First-principles data

formula	symmetry	system	functional	remark	E_f [eV]
calcium magnesium copper phosphide (Ca3Mg2Cu2P4)	#164	neutral copper-on-phosphorus antisite (Cu_P) (7-fold site), 33-site supercell, all Δμ = 0 relative to the elemental phases	DFT-HSE06	doubtful: it includes the strain energy of another functional's geometry	4.43